Computed values

Crystal & Symmetry & Case & Method & Remark & Result \\
\hline
Cd$_2$Hg$_2$SeTe$_3$ & No. 25 & neutral missing tellurium atom (site 2 of 2), 32-atom cell, chemical potentials of the pure elements & MS-B86bl & doubtful: it includes the strain energy of another functional's geometry & E$_{form}$ 1.81 eV \\
TaAs & No. 63 & - & rVV10 & doubtful: it includes the strain energy of another functional's geometry & E$_f$ -0.28 eV per atom \\